Fe2GeO4 (space group Fd-3m) / RPBE / energy of formation: -1.11 eV/atom
antifluorite rubidium oxide / PBE0 / theoretical least direct gap: 4.04 eV